Computed values

Compound; System; Method; Remark; Result
IrCl₃* + Si* → IrCl₂* + SiCl* step on the (111) surface of Ir; -; r2SCAN+rVV10//rev-vdW-DF2; "this method puts whole depositions too far uphill; a bond is so stretched that an adsorbate may be little more than its pieces"; ΔrE for separately adsorbed species -0.86 eV
reaction TiCpCl3* + SiCl3* → TiCpCl2* + SiCl4* on Si-terminated C54-TiSi2(111); -; r2SCAN+rVV10//rev-vdW-DF2; this method puts whole depositions too far uphill; ΔrE for separately adsorbed species 0.32 eV
decomposition CH₃CH₂CH* → CH₃CH₂C* + H* over Al-terminated γ-TiAl(110); -; RPBE//rev-vdW-DF2; not checked against measurements; ΔrE for separately adsorbed species -0.30 eV
bare molybdenum(110); "reaction GaMe3 → GaMe2* + Me* (GaMe3 = trimethylgallium) at a full inhibitor layer of (dimethylamino)trimethylsilane (bound by SiMe3(NMe2) → SiC5H14N* + ½ H2; 2.0 per nm²), in-plane cell area 1.54 nm²"; optB88-vdW//r2SCAN+rVV10; "not checked against measurements; the inhibitors move aside, over an unknown barrier"; reaction energy from the separated reactants to the adsorbed products -1.62 eV
Cu₂O(100) model of the Cu native oxide, with 5.6 bridging OH sites per nm²; "reaction [C4H9S]* + HfCl4 → Cl* + [C4H9S]HfCl3 at a full inhibitor layer of butanethiol (bound by BuSH + OH* → C4H9S* + H2O; 5.6 per nm²), less one molecule per cell,, in-plane cell area 1.43 nm²"; HSE06-D3(BJ)//r2SCAN+rVV10; not checked against measurements; reaction energy from the separated reactants to the separated products 1.37 eV
4H-SiC (0001) surface with the remaining sites H-covered; reaction SiHCl3(g) → SiHCl2* + Cl* (dissociative adsorption) at two neighbouring top atoms (bare Si and bare Si), in-plane supercell area 0.98 nm²; r2SCAN+rVV10; "not checked against measurements; its electronic state is in doubt"; reaction energy with the separated reactants as the zero of energy, to the product -2.88 eV
the reaction Ru(tmm)(CO)* → Ru(tmm)* + CO* on Ru/Si-terminated CsCl-type RuSi(110); tmm: trimethylenemethane; rev-vdW-DF2; this method puts whole depositions too far uphill; ΔrE for separately adsorbed species 0.32 eV
elementary reaction *Al(Me-amd)(CH₃)₂ → *Al(Me-amd)(CH₃) + *CH₃ on IrAl(110) (Al/Ir termination); Me-amd: N,N'-dimethylacetamidinate; r2SCAN+rVV10//rev-vdW-DF2; this method puts whole depositions too far uphill; ΔrE for separately adsorbed species -0.38 eV
CH₂C(O)CHC(CH₂)O* → CH₂C(O)CHC(CH)O* + H* on Rh(111) precovered with 6.0 O/nm²; slab cell with a surface area of 1.01 nm²; RPBE//rev-vdW-DF2; not checked against measurements; ΔrE for separately adsorbed species 0.77 eV
dissociation step Al(CH₃CH(CH₂)CH₃)Cl_ads → Al(CH₃CH(CH₂)CH₃)_ads + Cl_ads at the Al/Co-terminated (110) face of CoAl; -; r2SCAN+rVV10//rev-vdW-DF2; "this method puts whole depositions too far uphill; the slab's lower magnetic state isn't used"; ΔrE for separately adsorbed species -0.28 eV
non-crystalline Ta₂O₅ with 4.7 surface OH groups per square nanometer; "reaction O-H* + Hf(NMe2)4 → O-Hf(NMe2)3* + HNMe2 (Hf(NMe2)4 = tetrakis(dimethylamido)hafnium) at a full inhibitor layer of bis(dimethylamino)dimethylsilane (bound by SiMe2(NMe2)2 + H* → SiC4H12N* + C2H7N; 3.1 per nm²), less one molecule per cell,, in-plane cell area 1.27 nm²"; optB88-vdW//r2SCAN+rVV10; "not checked against measurements; one patch of a glass that a learned potential made; the slab has a lower form"; "reaction energy from the separated reactants to the adsorbed products -1.61 eV; reaction energy from the separated reactants to the separated products -1.38 eV"
AlCl* + H* → Al* + HCl* on the Al-terminated Al₃Ti(110) surface; -; RPBE//rev-vdW-DF2; this method puts whole depositions too far uphill; ΔrE for separately adsorbed species 1.42 eV